Within r2SCAN+rVV10, a gain peak (mostly the Si-H stretch of SiH bonded to Ge and two Si) in the infrared difference spectrum (after less before, reacting groups only, field normal to the surface, 20 cm-1 line width) of the step H* + H* → H2(g) (at two bonded surface atoms (Si-H and Ge-H)) on Si(110) with an adlayer of H (1.3 nm² surface cell) (remark: the product may have lower forms) is found to have a vibrational frequency in the harmonic approximation of 2129 1/cm.

Within PBEsol at r2SCAN's lattice, N on Si's site in β-Si3N4 (P63/m) (charge +1, Cs symmetry, local vibrational mode: the only one, mostly of atoms other than the defect's N, in a phonon gap) (remark: its lab check passed, but had no case like this) is found to have a vibrational frequency in the harmonic approximation of 820 1/cm.

Within PBEsol at r2SCAN's lattice, fluorine at the oxygen position complexed with an interstitial hydrogen atom (F_O–H_i) in alpha-aluminium oxide (charge -2, C1 symmetry, local vibrational mode: the 2nd highest of 3, a bend or wag of H across its bonds to Al and Al) is found to have an ω_harm (80-site cell, 1 k-point) of 1311 1/cm.

The band of the symmetric Si-H stretch of SiH3 bonded to Si (one mode per cell) at the reacting site after the step SiH4(g) → SiH3* + H* (at the two atoms of one dimer (bare Si and bare Si)) on clean Si0.5Ge0.5(001)-2×1 (2.5 nm² surface cell) was studied in r2SCAN+rVV10 (remark: the product may have lower forms), where its vibrational frequency in the harmonic approximation equals 2191 1/cm, its 0→1 transition wavenumber (Morse oscillator estimate) equals 2113 1/cm and its harmonic freq. (deuterated, H → D) equals 1560 1/cm.

Within r²SCAN, carbon at the oxygen position complexed with yttrium at the hafnium position (C_O–Y_Hf) in baddeleyite-type hafnium dioxide (charge 0, at a 3-fold site of O, C1 symmetry, local vibrational mode: the only one) (remark: its lab check passed, but had no case like this) is found to have a vibrational frequency in the harmonic approximation of 873 1/cm, a harmonic frequency with ¹³C substituted for ¹²C at the defect C atom of 849 1/cm and a harmonic vibrational frequency with ¹⁸O substituted for ¹⁶O at an O site 1.48 Å from the defect C atom of 863 1/cm.

Within r²SCAN, boron at the silicon position complexed with an interstitial copper atom (B_Si–Cu_i) in α-quartz silicon dioxide (charge +1, C1 symmetry, local vibrational mode: the highest of 3) (remark: its lab check passed, but had no case like this; may lie within the host's longitudinal optical band) is found to have a vibrational frequency in the harmonic approximation of 1267 1/cm, a harmonic local-mode frequency with boron-10 substituted for the defect's boron-11 atom of 1293 1/cm and a harmonic vibrational frequency with ¹⁸O substituted for ¹⁶O at an O site 1.39 Å from the defect B atom of 1255 1/cm.

Within HSE, carbon at a substitutional site complexed with an interstitial hydrogen atom (C_Ge–H_i) in diamond-cubic germanium (at the measured lattice, charge -1, C3v symmetry, local vibrational mode: the 3rd highest of 4, 2-fold degenerate) is found to have an ω_harm (64-site cell, 1 k-point) of 608 1/cm.

Scandium at the silicon position complexed with an interstitial hydrogen atom (Sc_Si–H_i) in 4H-silicon carbide (4H polytype, charge 0, Cs symmetry, local vibrational mode: the highest of 4, mainly a stretch of C-H) was studied in r²SCAN, where its vibrational frequency in the harmonic approximation equals 3133 1/cm, its harmonic frequency with the defect's H replaced by D equals 2296 1/cm and its harmonic frequency with ¹³C replacing one ¹²C atom 1.08 Å from the defect's H equals 3124 1/cm.

gaseous NiI2⁻ (doublet, anion of: nickel diiodide) was studied in ωB97X-D3(BJ), where its harmonic vibrational frequency of mode 1 of 4 (ascending order) equals 72 1/cm, its harmonic vibrational frequency of mode 2 of 4 (ascending order) equals 77 1/cm, its harmonic vibrational frequency of mode 3 of 4 (ascending order) equals 139 1/cm and its harmonic vibrational frequency of mode 4 of 4 (ascending order) equals 301 1/cm.

Within ωB97X-D3(BJ), gaseous MoSF⁺ (triplet, cation of: fluorosulfidomolybdenum) is found to have a harmonic vibrational frequency of mode 1 of 3 (ascending order) of 153 1/cm, a harmonic vibrational frequency of mode 2 of 3 (ascending order) of 642 1/cm and a harmonic vibrational frequency of mode 3 of 3 (ascending order) of 738 1/cm.

The band of the umbrella of GeH3 bonded to Si (one mode per cell) at the reacting site after the step GeH4(g) → GeH3* + H* (at the two atoms of one dimer (bare Si and bare Si)) on clean Si0.75Ge0.25(001)-2×1 (2.4 nm² cell) was studied in r2SCAN+rVV10 (remark: the product may have lower forms), where its vibrational frequency in the harmonic approximation equals 773 1/cm and its harmonic freq. (deuterated, H → D) equals 554 1/cm.